Calculated properties

Ca₂Co₂AgAuGe₄ (space group #21) | HSE06 hybrid DFT (remark: not the ground state) | calculated bandgap energy: 0.00 eV
Sb₂SnSe₅ (space group #1) | r²SCAN+D3(BJ) (remark: without LO-TO splitting) | ω_max(Γ): 247 cm⁻¹
alpha-Bi₂SeO₅ (space group #39), biaxially strained by +1.6% in the (100) plane | RS-DDH | calculated direct band gap: 4.584 eV
Ca₂YCu₃ (space group #123), constrained to the Ca₂YZn₃ lattice | r2SCAN meta-GGA | average nearest-neighbor distance ⟨dNN⟩: 3.055 Å | mean first-shell distance at the Cu site: 3.284 Å
Ga₃BP₄ (space group #115) | revTPSS | calculated bandgap energy: 0.63 eV
In₄N₂PAs (space group #6) | HSE06 hybrid DFT | volume per atom: 20.8 A^3/atom
Hf3TaS6Se2 (space group C2/m) | r²SCAN+D3(BJ) | volume per atom: 22.2 A^3/atom
YSH (space group #194) | optPBE-vdW | formation energy from the elements: -1.70 eV atom⁻¹